Relaxed structures from a DFT study of these cases:
- an N vacancy with added 2 H near the interface of Si3N4 on Si(001)
- an N vacancy near the interface of Si3N4 on Si(001)

They can include metastable forms and reference structures, such as a clean host or a free molecule. Learned potentials proposed many of the starting structures, and made any amorphous part.

A periodic cell (H20N71Si163, net moment 1 μB), relaxed in r2SCAN:
254
Lattice="11.5491 0 0 0 11.5491 0 0.5542 0.4135 28.1478" pbc="T T T"
N 6.847 3.538 0.019
Si 6.554 8.962 0.042
N 11.384 5.022 0.08
N 6.545 10.65 0.118
H 0.085 5.989 0.252
N 4.024 3.937 0.477
N 4.146 0.23 0.57
Si 9.704 0.463 0.797
Si 9.914 4.548 0.975
Si 9.711 8.477 0.966
Si 2.462 3.458 1.143
Si 5.633 3.801 1.213
Si 2.535 11.524 1.226
Si 2.806 7.724 1.319
Si 5.635 11.421 1.411
Si 5.202 7.836 1.538
Si 9.96 2.367 2.219
Si 2.114 5.663 2.337
Si 9.76 6.388 2.366
Si 5.878 5.811 2.503
Si 9.624 10.208 2.482
Si 5.985 1.919 2.575
Si 2.154 9.638 2.564
Si 2.254 1.802 2.701
Si 5.709 9.679 2.924
Si 8.028 2.158 3.724
Si 0.174 6.051 3.692
Si 0.192 2.142 3.789
Si 7.866 6.047 3.766
Si 0.093 9.88 3.762
Si 3.957 5.767 3.88
Si 7.817 9.845 3.949
Si 4.136 1.927 4.05
Si 3.83 9.731 4.212
Si 0.177 4.105 5.105
Si 7.923 4.075 5.113
Si 0.162 7.919 5.132
Si 0.16 0.217 5.192
Si 7.887 0.264 5.225
Si 7.847 7.881 5.237
Si 4.04 3.923 5.296
Si 3.942 7.695 5.31
Si 3.998 0.116 5.488
Si 9.824 4.051 6.511
Si 9.807 7.849 6.543
Si 9.805 0.169 6.597
Si 2.057 4.024 6.559
Si 6.013 4.023 6.556
Si 2.014 7.837 6.606
Si 5.923 7.83 6.594
Si 2.008 0.194 6.686
Si 6.006 0.177 6.682
Si 9.811 2.142 7.911
Si 9.812 5.94 7.929
Si 9.808 9.754 7.941
Si 2.035 2.145 7.983
Si 5.973 2.138 7.977
Si 2.05 5.924 7.955
Si 5.964 5.923 7.955
Si 5.967 9.745 7.972
Si 2.062 9.755 7.969
Si 4.004 2.144 9.292
Si 7.91 2.136 9.309
Si 11.684 2.14 9.348
Si 4.005 5.946 9.282
Si 7.888 5.934 9.303
Si 11.709 5.921 9.334
Si 7.89 9.717 9.326
Si 11.714 9.732 9.348
Si 4.011 9.762 9.301
Si 4.009 0.172 10.59
Si 7.903 0.159 10.582
Si 11.714 0.162 10.622
Si 3.998 4.06 10.678
Si 7.887 4.053 10.706
Si 11.715 4.051 10.741
Si 4.013 7.834 10.696
Si 7.881 7.799 10.733
Si 11.726 7.805 10.745
Si 5.962 0.185 11.887
Si 2.097 0.196 11.96
Si 5.923 4.065 12.029
Si 9.799 11.657 11.962
Si 2.111 4.067 12.096
Si 9.798 4.056 12.091
Si 2.116 7.818 12.121
Si 5.925 7.809 12.087
Si 9.801 7.764 12.113
Si 9.816 2.044 13.265
Si 5.905 2.082 13.261
Si 2.074 9.843 13.329
Si 5.986 9.847 13.263
Si 2.137 2.095 13.359
Si 9.793 9.744 13.351
Si 5.896 5.895 13.545
Si 2.142 5.918 13.604
Si 9.813 5.895 13.605
Si 7.853 2.001 14.506
Si 11.726 2.04 14.623
Si 4.058 9.991 14.558
Si 4.062 2.135 14.732
Si 7.862 9.729 14.679
Si 11.704 9.773 14.71
Si 7.816 5.839 14.921
Si 11.775 5.903 15.012
Si 4.043 5.91 15.094
Si 7.856 11.716 15.922
Si 4.129 8.2 15.975
Si 11.647 11.718 16.021
Si 4.027 0.247 16.105
Si 7.865 3.723 16.05
Si 11.748 3.784 16.178
Si 7.774 7.86 16.158
Si 11.835 7.973 16.244
Si 4.067 3.745 16.471
H 9.623 9.804 17.127
Si 9.687 0.676 17.288
Si 9.767 3.145 17.286
Si 9.741 8.317 17.322
Si 2.357 8.654 17.389
Si 2.013 11.727 17.378
Si 6.033 11.701 17.383
Si 1.996 3.114 17.547
Si 5.91 8.535 17.474
Si 6.173 3.207 17.633
N 6.079 10.139 18.181
N 2.115 10.208 18.269
N 6.27 1.55 18.459
N 1.702 1.576 18.457
N 2.764 7.404 18.543
H 11.862 5.195 18.706
N 5.66 7.418 18.78
N 9.637 3.982 18.86
N 6.607 4.335 18.932
H 6.384 6.707 18.851
H 11.574 7.312 18.899
H 6.806 10.106 18.906
H 2.075 4.035 19.019
Si 4.187 6.85 19.434
Si 9.945 11.212 19.432
N 4.08 5.142 19.472
Si 1.35 7.34 19.532
N 11.129 9.934 19.487
Si 9.81 8.764 19.631
Si 8.135 4.073 19.679
Si 11.101 4.434 19.705
Si 1.251 10.16 19.81
Si 0.812 1.46 19.991
N 10.704 0.972 20.196
Si 6.388 1.693 20.22
Si 5.383 4.32 20.212
N 8.753 10.144 20.15
H 10.07 1.759 20.29
Si 2.577 4.807 20.328
N 0.507 3.131 20.464
N 7.779 2.635 20.641
N 1.628 8.719 20.563
N 5.08 2.722 20.7
N 1.74 6.255 20.742
N 1.587 11.583 20.797
H 3.985 10.242 20.882
N 9.249 7.805 20.989
H 6.126 8.705 21.017
N 8.34 5.075 21.077
N 4.141 7.184 21.213
N 10.868 5.156 21.28
N 5.973 0.58 21.513
Si 2.552 7.686 21.534
H 6.552 5.787 21.636
Si 8.33 9.261 21.608
N 5.799 5.115 21.701
Si 9.515 6.199 21.692
N 6.606 9.249 21.733
N 3.159 4.403 21.896
N 3.972 10.414 21.889
Si 8.294 3.612 21.988
Si 11.259 3.564 21.962
Si 4.882 1.82 22.164
Si 2.641 11.498 22.223
N 9.807 2.82 22.335
Si 4.32 5.736 22.256
Si 5.68 10.594 22.296
N 3.169 1.598 22.378
H 11.579 8.781 22.497
H 11.019 11.566 22.788
Si 2.526 3.128 22.866
N 0.824 3.061 23.135
N 11.286 7.987 23.055
N 2.389 8.066 23.114
N 8.947 9.565 23.238
N 9.242 6.455 23.424
N 8.011 3.818 23.7
N 8.223 0.967 23.842
N 5.437 2.064 23.821
Si 9.795 8.109 23.834
N 2.082 10.844 23.792
N 10.883 11.534 23.797
Si 9.13 2.427 23.861
Si 1.079 7.442 23.943
N 4.221 5.974 23.956
N 6.043 10.847 24.003
N 1.347 5.801 24.096
Si 9.219 11.101 24.175
H 4.426 7.924 24.252
Si 2.659 9.254 24.299
Si 6.588 0.907 24.44
N 3.054 3.544 24.419
H 0.593 5.283 24.54
Si 8.386 5.333 24.486
N 4.294 8.838 24.676
Si 11.998 2.764 24.784
Si 2.817 5.231 24.764
Si 0.788 11.549 24.762
N 7.037 6.296 24.912
N 10.297 2.523 25.031
Si 4.458 2.81 25.085
Si 5.491 5.648 25.053
N 1.396 8.451 25.325
Si 5.55 9.782 25.28
N 1.294 1.499 25.496
N 10.087 8.413 25.555
N 5.225 4.148 25.815
N 11.957 4.09 25.871
N 8.799 10.854 25.851
N 9.121 4.881 26.009
N 11.872 10.733 26.14
N 6.572 1.024 26.186
Si 10.319 3.719 26.227
N 3.918 1.728 26.31
N 6.98 8.848 26.28
Si 11.653 9.054 26.259
Si 8.81 9.242 26.354
N 2.803 5.368 26.503
Si 6.772 7.084 26.462
N 4.746 10.583 26.522
N 5.194 6.53 26.602
Si 2.295 1.722 26.919
Si 7.995 0.403 27.029
Si 5.034 0.638 26.999
H 4.032 10.043 26.992
Si 1.408 4.578 27.149
Si 4.428 5.079 27.093
H 10.289 3.245 27.608
Si 8.584 5.079 27.677
N 7.809 6.589 27.694
Si 11.987 11.088 27.82
N 9.029 1.341 27.898
N 2.05 3.184 27.922
H 2.979 8.321 28.036
N 11.597 9.26 28.024
N 2.027 11.891 27.979
H 7.737 2.982 28.109
H 8.401 7.315 28.083
N 8.836 9.019 28.063

A periodic cell (H20N71Si163, net moment 1 μB), relaxed in r2SCAN:
254
Lattice="11.5491 0 0 0 11.5491 0 0.5542 0.4135 28.1478" pbc="T T T"
N 6.853 3.534 0.007
N 11.388 5.034 0.079
Si 6.591 8.954 0.059
N 6.575 10.644 0.131
H 0.088 5.998 0.265
N 4.031 3.956 0.458
N 4.17 0.245 0.579
Si 9.726 0.458 0.815
Si 9.915 4.546 0.962
Si 9.734 8.466 0.974
Si 2.469 3.478 1.132
Si 5.638 3.803 1.199
Si 2.553 11.537 1.229
Si 2.819 7.728 1.319
Si 5.655 11.417 1.421
Si 5.218 7.83 1.54
Si 9.969 2.368 2.222
Si 2.12 5.666 2.337
Si 9.762 6.373 2.368
Si 5.883 5.801 2.506
Si 9.634 10.197 2.49
Si 5.993 1.922 2.573
Si 2.166 9.643 2.562
Si 2.263 1.817 2.693
Si 5.715 9.671 2.929
Si 8.033 2.153 3.726
Si 0.177 6.037 3.695
Si 0.2 2.137 3.79
Si 7.869 6.035 3.771
Si 0.103 9.87 3.766
Si 3.96 5.758 3.883
Si 4.141 1.921 4.049
Si 7.823 9.832 3.954
Si 3.834 9.72 4.216
Si 0.178 4.092 5.113
Si 7.922 4.063 5.121
Si 0.161 7.905 5.135
Si 0.162 0.208 5.193
Si 7.885 0.254 5.225
Si 7.843 7.867 5.242
Si 4.038 3.912 5.302
Si 3.938 7.683 5.315
Si 3.996 0.108 5.488
Si 9.821 4.032 6.518
Si 9.803 7.83 6.546
Si 9.803 0.154 6.596
Si 2.054 4.005 6.57
Si 6.01 4.006 6.565
Si 2.008 7.815 6.612
Si 5.919 7.812 6.599
Si 2.005 0.177 6.691
Si 6.002 0.161 6.684
Si 9.801 2.12 7.918
Si 9.804 5.92 7.933
Si 9.797 9.736 7.94
Si 2.026 2.123 7.995
Si 5.964 2.117 7.985
Si 2.04 5.902 7.967
Si 5.955 5.905 7.964
Si 2.048 9.735 7.971
Si 5.957 9.727 7.975
Si 3.996 2.115 9.305
Si 7.899 2.108 9.319
Si 3.995 5.921 9.293
Si 7.881 5.911 9.309
Si 11.693 5.893 9.345
Si 3.996 9.734 9.301
Si 7.88 9.696 9.328
Si 11.669 2.11 9.359
Si 11.696 9.706 9.352
Si 3.986 11.684 10.597
Si 7.886 11.679 10.596
Si 11.687 11.678 10.634
Si 3.986 4.032 10.69
Si 7.874 4.027 10.713
Si 3.994 7.811 10.703
Si 7.869 7.779 10.735
Si 11.691 4.019 10.753
Si 11.701 7.779 10.751
Si 5.937 11.681 11.894
Si 5.913 4.035 12.042
Si 9.775 11.622 11.989
Si 2.07 11.703 11.967
Si 2.091 4.034 12.1
Si 9.774 4.024 12.112
Si 9.778 7.74 12.129
Si 2.091 7.787 12.123
Si 5.914 7.779 12.084
Si 5.881 2.034 13.251
Si 9.777 2.009 13.292
Si 2.039 9.803 13.343
Si 5.98 9.797 13.286
Si 2.094 2.055 13.356
Si 9.772 9.709 13.387
Si 5.888 5.878 13.549
Si 2.103 5.885 13.601
Si 9.783 5.87 13.619
Si 7.802 1.93 14.527
Si 11.688 2.033 14.639
Si 4.034 9.915 14.553
Si 4.034 2.075 14.702
Si 7.844 9.669 14.729
Si 11.682 9.738 14.751
Si 7.79 5.807 14.953
Si 11.741 5.88 15.02
Si 4.018 5.877 15.064
Si 7.779 3.666 16.04
Si 4.09 8.141 15.996
Si 7.836 11.654 15.974
Si 11.619 11.707 16.038
Si 4.025 11.726 16.07
Si 11.647 3.789 16.204
Si 7.771 7.812 16.237
Si 11.804 7.928 16.283
Si 4.034 3.723 16.394
H 9.664 9.777 17.088
Si 9.67 0.654 17.329
Si 9.662 3.105 17.279
Si 2.027 11.707 17.338
Si 9.746 8.299 17.408
Si 2.307 8.596 17.409
Si 5.99 11.616 17.407
Si 1.963 3.171 17.509
Si 5.858 8.428 17.51
Si 6.073 3.154 17.624
N 6.022 10.049 18.229
N 2.11 10.196 18.252
N 1.852 1.607 18.385
N 6.174 1.489 18.47
H 1.832 4.224 18.559
N 2.718 7.405 18.607
N 9.43 3.947 18.796
H 6.296 6.549 18.84
N 5.558 7.243 18.758
N 6.423 4.274 18.945
H 6.802 10.034 18.898
H 11.659 7.661 19.124
Si 10.652 5.221 19.199
Si 4.065 6.716 19.425
N 3.833 4.989 19.506
Si 10.041 11.336 19.523
N 11.175 10.026 19.621
Si 7.978 4.048 19.652
Si 1.428 7.402 19.727
Si 9.861 8.837 19.674
Si 1.304 10.195 19.81
H 10.346 2.007 19.862
Si 1.068 1.554 19.969
N 10.915 1.184 20.051
Si 6.317 1.655 20.221
Si 5.212 4.249 20.228
N 8.829 10.261 20.256
Si 2.334 4.526 20.379
N 7.692 2.608 20.649
N 1.116 3.168 20.59
N 1.499 5.982 20.55
N 4.996 2.646 20.735
N 1.792 8.82 20.661
H 4.094 10.472 20.821
N 1.705 11.614 20.778
N 8.25 5.072 21.043
N 9.257 7.855 21.007
H 6.229 8.724 20.974
H 0.616 5.808 21.103
N 10.8 5.144 21.221
N 4.011 7.184 21.164
N 5.877 0.509 21.523
N 5.656 5.131 21.643
H 6.476 5.718 21.578
Si 9.465 6.191 21.628
Si 8.396 9.299 21.645
Si 3.117 8.527 21.669
Si 11.334 3.573 21.797
N 6.656 9.22 21.755
N 3.95 10.214 21.809
Si 8.337 3.591 21.926
N 3.099 4.403 21.93
Si 4.871 1.796 22.223
N 9.868 2.806 22.224
Si 4.189 5.758 22.23
Si 5.76 10.548 22.341
Si 2.605 11.511 22.276
H 11.604 8.829 22.447
N 3.185 1.551 22.481
H 11.05 11.592 22.802
Si 2.489 3.115 22.874
N 11.358 8.043 23.037
N 0.794 3.091 23.13
N 2.523 8.223 23.165
N 8.985 9.573 23.276
N 9.264 6.474 23.391
N 8.082 3.815 23.637
N 8.26 0.97 23.822
N 5.469 2.071 23.843
Si 9.202 2.427 23.779
Si 9.852 8.102 23.818
N 2.118 10.863 23.846
N 10.914 11.549 23.81
N 4.201 6.001 23.942
Si 1.185 7.51 23.864
N 1.398 5.86 24.021
N 6.078 10.845 24.025
Si 9.252 11.108 24.189
H 0.581 5.36 24.347
N 3.043 3.541 24.428
Si 8.41 5.337 24.441
H 4.429 7.92 24.382
Si 6.635 0.929 24.454
Si 2.696 9.298 24.465
Si 12.005 2.801 24.771
Si 2.815 5.236 24.754
N 4.348 8.863 24.755
Si 0.799 11.581 24.794
N 7.044 6.287 24.875
N 10.31 2.539 25.002
Si 5.488 5.661 25.015
Si 4.457 2.822 25.087
Si 5.621 9.789 25.339
N 1.43 8.437 25.351
N 1.289 1.532 25.512
N 10.126 8.408 25.552
N 11.959 4.137 25.846
N 5.224 4.167 25.796
N 8.827 10.859 25.861
N 9.117 4.89 25.981
N 6.607 1.034 26.197
Si 10.323 3.74 26.193
N 11.905 10.727 26.152
N 3.933 1.741 26.316
N 7.013 8.848 26.276
Si 11.676 9.043 26.271
Si 6.79 7.076 26.431
Si 8.846 9.238 26.35
N 2.804 5.392 26.492
N 4.786 10.612 26.544
N 5.205 6.548 26.57
Si 2.304 1.744 26.926
Si 8.025 0.404 27.046
Si 5.059 0.669 27.012
Si 1.407 4.601 27.134
Si 4.433 5.103 27.074
H 4.118 10.052 27.058
H 10.289 3.247 27.569
Si 8.589 5.074 27.653
N 7.814 6.585 27.672
Si 12.011 11.087 27.835
N 9.057 1.341 27.912
N 2.053 3.207 27.912
H 2.999 8.323 28.033
N 11.621 9.256 28.033
N 2.046 11.905 27.98
H 7.75 2.981 28.11
H 8.414 7.307 28.058
N 8.867 9.006 28.059

A periodic cell (H20N71Si163, net moment 1 μB), relaxed in r2SCAN:
254
Lattice="11.5491 0 0 0 11.5491 0 0.5542 0.4135 28.1478" pbc="T T T"
N 6.825 3.537 0.024
N 11.368 5.042 0.083
Si 6.572 8.967 0.07
N 6.557 10.657 0.135
H 0.057 6.011 0.258
N 4.008 3.962 0.468
N 4.155 0.262 0.582
Si 9.71 0.472 0.819
Si 9.901 4.55 0.973
Si 9.721 8.478 0.982
Si 2.446 3.487 1.14
Si 5.612 3.809 1.213
Si 2.541 11.548 1.235
Si 2.805 7.735 1.319
Si 5.638 11.43 1.424
Si 5.202 7.838 1.545
Si 9.959 2.375 2.229
Si 2.105 5.674 2.337
Si 9.752 6.382 2.37
Si 5.87 5.809 2.509
Si 9.624 10.209 2.494
Si 5.979 1.929 2.582
Si 2.156 9.65 2.563
Si 2.251 1.824 2.7
Si 5.704 9.681 2.93
Si 8.024 2.157 3.727
Si 0.166 6.044 3.694
Si 0.191 2.141 3.794
Si 7.859 6.04 3.769
Si 0.095 9.876 3.765
Si 3.947 5.763 3.882
Si 7.813 9.838 3.954
Si 4.129 1.924 4.054
Si 3.824 9.724 4.217
Si 0.175 4.098 5.11
Si 7.919 4.068 5.118
Si 0.156 7.91 5.131
Si 0.158 0.211 5.193
Si 7.881 0.258 5.224
Si 7.839 7.871 5.238
Si 4.033 3.917 5.299
Si 3.933 7.685 5.312
Si 3.99 0.11 5.489
Si 9.821 4.035 6.512
Si 9.801 7.831 6.54
Si 9.8 0.155 6.593
Si 2.051 4.006 6.565
Si 6.008 4.009 6.557
Si 2.004 7.815 6.606
Si 5.915 7.813 6.592
Si 2.001 0.177 6.689
Si 5.999 0.162 6.679
Si 9.808 2.122 7.909
Si 9.808 5.921 7.926
Si 9.8 9.735 7.933
Si 2.029 2.125 7.988
Si 5.967 2.12 7.974
Si 2.042 5.903 7.96
Si 5.958 5.905 7.954
Si 2.049 9.732 7.963
Si 5.958 9.726 7.966
Si 4.002 2.115 9.293
Si 7.906 2.111 9.302
Si 4 5.917 9.281
Si 7.884 5.909 9.297
Si 11.698 5.891 9.337
Si 3.998 9.726 9.288
Si 7.883 9.692 9.316
Si 11.7 9.702 9.343
Si 11.676 2.108 9.351
Si 3.996 11.678 10.574
Si 7.898 11.681 10.57
Si 11.701 11.673 10.622
Si 3.996 4.03 10.678
Si 7.882 4.025 10.698
Si 11.703 4.017 10.744
Si 4.006 7.803 10.69
Si 7.876 7.775 10.722
Si 11.712 7.775 10.743
Si 5.95 11.674 11.861
Si 5.924 4.029 12.028
Si 9.784 11.618 11.964
Si 2.09 11.692 11.95
Si 2.105 4.028 12.089
Si 9.783 4.02 12.095
Si 9.787 7.734 12.113
Si 2.107 7.779 12.109
Si 5.924 7.771 12.072
Si 5.882 2.018 13.22
Si 2.112 2.044 13.339
Si 9.779 2.002 13.268
Si 2.076 9.793 13.327
Si 6.009 9.797 13.257
Si 9.785 9.707 13.362
Si 5.906 5.869 13.539
Si 2.127 5.879 13.589
Si 9.795 5.864 13.601
Si 7.799 1.902 14.491
Si 4.08 9.915 14.534
Si 11.697 1.999 14.604
Si 4.05 2.061 14.689
Si 7.865 9.653 14.712
Si 11.706 9.725 14.705
Si 7.811 5.793 14.942
Si 11.758 5.874 14.995
Si 4.042 5.876 15.056
Si 7.776 3.635 15.997
Si 4.191 8.144 15.974
Si 7.847 11.636 15.952
Si 11.632 11.679 16.007
Si 4.042 11.718 16.068
Si 11.652 3.755 16.15
Si 7.84 7.799 16.228
Si 11.859 7.934 16.242
Si 4.044 3.709 16.382
H 9.689 9.773 17.138
Si 9.66 3.023 17.205
Si 9.688 0.585 17.317
Si 2.025 11.704 17.323
Si 9.804 8.3 17.418
Si 2.399 8.636 17.351
Si 6.013 11.607 17.404
Si 1.963 3.128 17.473
Si 5.946 8.415 17.524
Si 6.087 3.143 17.62
N 6.081 10.044 18.227
N 2.111 10.204 18.232
N 1.822 1.591 18.376
N 6.183 1.482 18.471
H 1.872 4.17 18.53
N 2.972 7.534 18.56
H 0.549 7.921 18.644
N 9.37 3.863 18.701
H 10.041 4.666 18.833
N 5.705 7.251 18.816
N 6.438 4.261 18.944
H 6.474 6.602 18.926
H 6.867 10.044 18.892
Si 4.184 6.726 19.415
N 3.86 5.003 19.485
Si 10.037 11.226 19.527
Si 7.992 4.034 19.647
Si 1.6 7.48 19.564
N 11.191 9.944 19.648
Si 9.953 8.638 19.759
Si 1.311 10.182 19.799
H 10.285 1.924 19.889
Si 11.184 5.937 19.936
N 10.88 1.113 20.048
Si 1.013 1.545 19.96
N 1.352 5.9 20.013
Si 6.309 1.658 20.224
Si 5.221 4.251 20.212
Si 2.302 4.526 20.284
N 8.845 10.176 20.261
N 1.047 3.182 20.561
N 1.832 8.806 20.636
N 7.689 2.604 20.653
N 4.987 2.658 20.734
H 4.085 10.485 20.829
N 1.694 11.612 20.768
N 8.307 5.053 21.036
H 6.213 8.777 20.953
N 9.146 7.814 21.113
N 3.963 7.163 21.155
N 5.863 0.522 21.529
N 10.874 5.275 21.541
N 5.634 5.126 21.646
H 6.449 5.723 21.617
Si 3.12 8.537 21.678
Si 8.357 9.296 21.661
Si 11.339 3.616 21.842
Si 9.401 6.2 21.789
N 6.617 9.239 21.768
N 3.937 10.23 21.817
Si 8.345 3.579 21.925
N 2.985 4.479 21.881
Si 4.861 1.807 22.222
N 9.876 2.812 22.224
Si 4.155 5.757 22.221
Si 2.586 11.53 22.269
H 11.54 8.78 22.39
Si 5.738 10.567 22.355
N 3.169 1.577 22.459
Si 2.469 3.142 22.847
H 11.029 11.591 22.81
N 0.79 3.081 23.142
N 11.318 8.073 23.079
N 2.498 8.249 23.164
N 8.944 9.591 23.303
N 9.203 6.505 23.501
N 8.085 3.827 23.637
N 8.248 0.988 23.83
N 5.454 2.084 23.843
Si 9.204 2.436 23.785
N 2.106 10.888 23.847
N 10.895 11.56 23.819
N 4.176 6.011 23.934
Si 1.159 7.537 23.87
Si 9.816 8.137 23.86
N 1.388 5.89 24.02
N 6.062 10.865 24.036
H 0.552 5.353 24.186
Si 9.232 11.121 24.2
N 3.045 3.565 24.391
H 4.413 7.94 24.376
Si 6.623 0.948 24.462
Si 8.373 5.328 24.497
Si 2.68 9.32 24.466
Si 11.997 2.81 24.782
Si 2.787 5.249 24.755
N 4.334 8.882 24.751
Si 0.784 11.596 24.798
N 7.008 6.278 24.91
N 10.303 2.546 25.013
Si 5.448 5.677 25.028
Si 4.439 2.837 25.083
Si 5.606 9.804 25.346
N 1.419 8.458 25.358
N 1.28 1.544 25.521
N 10.113 8.431 25.582
N 11.946 4.15 25.846
N 5.197 4.18 25.803
N 8.807 10.876 25.876
N 9.087 4.867 26.018
N 6.591 1.055 26.204
Si 10.317 3.739 26.212
N 11.893 10.745 26.16
N 3.914 1.759 26.317
N 6.994 8.856 26.289
Si 11.665 9.063 26.281
Si 8.827 9.257 26.37
N 2.783 5.394 26.493
Si 6.76 7.083 26.453
N 4.768 10.629 26.547
N 5.168 6.564 26.587
Si 2.289 1.756 26.936
Si 5.041 0.687 27.013
Si 8.007 0.421 27.055
Si 1.385 4.612 27.137
Si 4.408 5.11 27.084
H 4.104 10.07 27.067
H 10.315 3.251 27.591
Si 8.563 5.074 27.681
N 7.792 6.589 27.688
Si 11.996 11.104 27.842
N 9.037 1.36 27.923
N 2.031 3.218 27.921
H 2.985 8.332 28.034
N 11.609 9.274 28.043
N 2.032 11.918 27.99
H 7.724 2.984 28.125
H 8.387 7.314 28.077
N 8.847 9.017 28.076
